Computed values

HfO2 in Pca21, Sc on Hf's site next to Zr on Hf's site, charge 0, spin 1/2, about C1 symmetry, nucleus: Sc with 7 O at 2.11 to 2.30 Å, part of the defect, 2.16 Å from the atom with the most spin by HSE06 (remark: not checked against measurements; the electron may be partly the host's own) => eQV_zz/h at the ⁴⁵Sc nucleus 9.45 MHz, η_EFG 0.71